First-principles data

When ScAs in contact with GaAs (110) is calculated with r2SCAN meta-GGA, the interface energy is 0.747 J m-2.